Simulation summary

Calculations on the (10-10) surface of TiCu3Al2 (P63/mmc) (3.5 Å film) with HSE06 hybrid DFT (remark: doubtful: it includes the strain energy of another functional's geometry) yield a surface energy γ of 1.81 J m-2.
With AM05, we obtain for neutral antisite lead on the selenium sublattice (site 2 of 5) in ordered PbSn$_2$Se$_{2.5}$Te$_{0.5}$ (P3m1, no. 156) (36-atom cell, chemical potentials of the pure elements) (remark: doubtful: it includes the strain energy of another functional's geometry) an E$_{form}$ of 2.31 eV.
Calculations on an aluminum substitutional on zinc (site 2 of 2) in ordered Cd$_{0.4}$Zn$_{0.6}$S (C2, no. 5) (sublattice concentration 1/9) with DFT (PBEsol) yield a computed maximum bandgap in the neighbourhood of the Fermi energy of 1.535 eV and a computed highest occupied to lowest unoccupied eigenvalue gap of 0.000 eV.
With HSE06 hybrid DFT, we obtain for the (100) surface of CaMgPd (Pnma) (14.5 Å film) (remark: doubtful: it includes the strain energy of another functional's geometry) a surface energy γ of 0.98 J m-2.
Calculations on a barium substitutional on cesium (8-fold site) in MnCs$_3$H$_5$ (I4/mcm, no. 140) (sublattice concentration 1/12) with HSE06 hybrid DFT yield a computed maximum bandgap in the neighbourhood of the Fermi energy of 2.772 eV, a computed highest occupied to lowest unoccupied eigenvalue gap of 0.527 eV, a net μ$_{spin}$ per cell of 19 Bohr magnetons and a largest single-site spin moment (m$_{max}$) of 3.844 Bohr magnetons.
Calculations on a neutral tellurium-site vacancy (site 2 of 2) in Bi$_3$SnLa$_8$Te$_4$ (R$\bar{3}$m, no. 166) (supercell size: 32 atoms) with r2SCAN meta-GGA yield a density of electronic states g(E) within roughly 0.4 eV on either side of the Fermi level of 0.487 states/eV per atom.
Calculations on a film, in (110) orientation, of BiSn$_2$Sr$_2$ (~9 Å thick, indexed on the ordered crystal's axes) with r2SCAN meta-GGA yield a density of electronic states g(E) within roughly 0.2 eV on either side of the Fermi level of 0.564 states/eV per atom.
Calculations on Cu$_7$Ag$_2$ (P$\bar{3}$1m, no. 162) with r2SCAN meta-GGA yield a density of electronic states g(E) within roughly 0.4 eV on either side of the Fermi level of 0.292 states/eV per atom.
Calculations on Lu3NiGa2In2Ge (Amm2) with PET-OMat-S (machine-learned potential) yield a Voigt–Reuss–Hill shear modulus of 49.70 GPa, a VRH-averaged elastic modulus E of 122.8 GPa, a largest normal-mode wavenumber at the simulation cell's Brillouin-zone center of 198.4 cm^-1, an excess enthalpy over a mechanical mixture of P$\bar{6}$2m Lu$_3$NiGa$_2$Ge$_3$ and P$\bar{6}$2m Lu$_3$NiGa$_2$In$_3$ of 3.525 meV per atom, a ν (Hill average) of 0.236 and a longitudinal sound velocity v$_l$ (polycrystalline) of 3.913 km s⁻¹.
With PET-MAD-S 1.6 (machine-learned potential), we obtain for a (100)-oriented surface of Cu$_5$Ge (Cmmm, no. 65) (5.5 Å thick film) a surface energy γ of 1.47 J m-2.
With MACE-MPA-0 (machine-learned potential), we obtain for a silicon substitutional on tin (site 2 of 2) in Sn$_2$Fe (Fmmm, no. 69) (sublattice concentration 1/24) an energy of substitution of 0.27 eV.
Calculations on NiCo$_2$Rh (P3m1, no. 156) with DFT (PBEsol) yield an average volume per atom of 11.4 Å3/atom.
With DFT-LDA, we obtain for a (10$\bar{1}$0)-oriented surface of Al$_3$PtY$_3$Ge$_2$ (P$\bar{6}$2m, no. 189) (18.0 Å thick film) a work function Φ of 2.74 eV.
Calculations on In$_4$IrCu (P4/mmm, no. 123) with HSE06 hybrid DFT (remark: doubtful) yield an excess enthalpy over a mechanical mixture of Fm$\bar{3}$m IrIn$_2$ and Fm$\bar{3}$m CuIn$_2$ of -17.33 meV per atom.
Calculations on a neutral Ag interstitial in La2YAg (C2/m) (32-atom cell, from the pure elements) with GAM (remark: doubtful: it includes the strain energy of another functional's geometry) yield an E$_{form}$ of 1.26 eV.
With r2SCAN meta-GGA, we obtain for ordered In$_{1.5}$Ga$_{0.5}$S$_2$Te (Cm, no. 8) a cell parameter a of 13.72 Å, a cell parameter along the b axis of 4.023 Å and a lattice constant c of 11.92 Å.
Calculations on a cobalt substitutional on nickel in Heusler Ni$_2$LiGe (sublattice concentration 1/16) with PET-OMat-S (machine-learned potential) yield an energy of substitution of 0.29 eV.
Calculations on a (10$\bar{1}$0)-oriented surface of Cu$_2$RhSc$_3$ (P$\bar{3}$m1, no. 164) (11.8 Å thick film) with vdW-DF3-opt2 yield a work function Φ of 3.63 eV.
With r2SCAN meta-GGA, we obtain for a cobalt substitutional on silicon in pyrochlore-type In$_2$Si$_2$O$_7$ (sublattice concentration 1/8) a computed highest occupied to lowest unoccupied eigenvalue gap of 0.495 eV.
With DFT-LDA, we obtain for an aluminum substitutional on germanium (site 1 of 5) in Sn$_5$Ge$_5$Si$_2$ (P3m1, no. 156) (sublattice concentration 1/15) (remark: doubtful) a net μ$_{spin}$ per cell of 0.343 Bohr magnetons and a largest single-site spin moment (m$_{max}$) of 0.035 Bohr magnetons.
Calculations on VTi$_2$Se$_6$ (C2/m, no. 12) with HSE06+D3(BJ) yield a computed energy gap of 0.00 eV.
Calculations on a neutral phosphorus-site vacancy in ZnLaPS (R$\bar{3}$m, no. 166) (supercell size: 32 atoms) with r2SCAN meta-GGA yield an average displacement of first-nearest-neighbor atoms away from the defect site of -0.130 Å and a maximum displacement of a host atom from its unrelaxed position of 1.244 Å.
Calculations on the (010) surface of Mg5Rh6Sn (Cmmm) (19.7 Å film) with r2SCAN meta-GGA yield a surface energy γ of 1.76 J m-2.
With PBEsol+DMFT, we obtain for Mn2CrCo6Ge3 (C2/m) a computed energy gap of 0.00 eV.